- hexagonal CaPd6Sb4 [P-6m2, no. 187]: r2SCAN color coordinate L* 76, a* 2, b* coordinate in CIELAB colour space 14, C* (CIELAB color) 14
- monoclinic ordered CaTe0.75S0.25 [P2/c, no. 13]: r2SCAN+rVV10 m* of holes at 4° from the normal to (001) 0.35 m₀, b-axis hole mass mh,b 0.80 m₀, valence-band hole effective mass at an angle of 4° to a 0.82 m₀
- Pb2PaMoO6 [C2/m]: r2SCAN+U cell volume per atom 15 Å³ per atom
- CmAg5 [F-43m]: r2SCAN total magnetic moment 7.41 μB per formula unit, saturation magnetic polarisation Js 0.73 T, spin polarisation at the Fermi level -30 %
- RhCu6Au2 [P6/mmm]: r2SCAN orbital-resolved DOS at EF for Rh 4d (eV⁻¹ per Rh atom) 0.94, orbital-resolved DOS at EF for Cu 3d (eV⁻¹ per Cu atom) 0.15, orbital-resolved DOS at EF for Au 5d (eV⁻¹ per Au atom) 0.062
- orthorhombic Sr2Au3Sn [Imm2, no. 44]: r2SCAN per-atom electron population of the occupied Au(5d) states 9.8, barycentre of the filled part of the Au 5d band referenced to the Fermi energy -4.68 eV, per-atom electron population of the occupied Sn(5s) states 1.7, barycentre of the filled part of the Sn 5s band referenced to the Fermi energy -7.41 eV, per-atom electron population of the occupied Sn(5p) states 3.4, barycentre of the filled part of the Sn 5p band referenced to the Fermi energy -2.44 eV
- monoclinic Rb3Tl2US6 [C2/m, no. 12]: r2SCAN+rVV10 saturation magnetic polarisation Js 0.031 T, spin polarisation at the Fermi level -12 %
- Sc2Rh4GaGe [P4/mmm]: r2SCAN per-atom electron population of the occupied Sc(3d) states 1.8, barycentre of the filled part of the Sc 3d band referenced to the Fermi energy -3.26 eV, per-atom electron population of the occupied Rh(4d) states 8.4, barycentre of the filled part of the Rh 4d band referenced to the Fermi energy -3.24 eV, per-atom electron population of the occupied Ga(4s) states 1.2, barycentre of the filled part of the Ga 4s band referenced to the Fermi energy -7.77 eV
- triclinic MgP4O6Cl10 [P-1, no. 2]: r2SCAN+rVV10 stiffness matrix element C44 5.0 GPa, stiffness matrix element C55 3.3 GPa, stiffness matrix element C66 4.8 GPa, stiffness matrix element C14 0.5 GPa, stiffness matrix element C15 1.3 GPa, stiffness matrix element C16 -4.1 GPa
- orthorhombic Sr5Mg2Zn [Pbam, no. 55]: r2SCAN stiffness matrix element C11 26.8 GPa, stiffness matrix element C12 8.5 GPa, stiffness matrix element C13 12.4 GPa, stiffness matrix element C22 37.6 GPa, stiffness matrix element C23 9.7 GPa, stiffness matrix element C33 34.3 GPa
- monoclinic ThTa2O7 [C2/m, no. 12]: r2SCAN n-type DOS effective mass 2.0 m₀, NC (300 K) 7e+19 cm⁻³, CB1–CB2 separation 0.29 eV, effective mass of a hole (m*h) 1.6 m₀, DOS effective mass m*_DOS (holes) 2.4 m₀, effective valence band density of states (300 K) 9.6e+19 cm⁻³
- tetragonal Sc2GaSi2 [P4/mbm, no. 127]: r2SCAN formation enthalpy -0.7 eV/atom